DFT results

InGaZnO4 (R3m) with Ta on 25% of the Zn sites (3.1×10²¹ cm⁻³), crystal with Ga and Zn in separate layers, periodic array of neutral dopants, at the undoped r2SCAN lattice, site symmetry m, no spin-orbit coupling; HSE06 on r2SCAN geometries (remark: not checked against measurements; another form is close in energy, and other methods may prefer it; unreliable, as the coarse k-mesh may polarize the carriers falsely); spin splitting of the conduction band edge (minority minus majority): 0.095 eV